| Compound | Symmetry | Theory | Maximum local magnetic moment [μB] | μ_0M_s [T] | Energy advantage of parallel spin alignment over the best alternative arrangement [meV per magnetic atom] |
|---|---|---|---|---|---|
| NiCr₃O₆ | #146 | r²SCAN+U | 2.36 | 0.00 | -17 |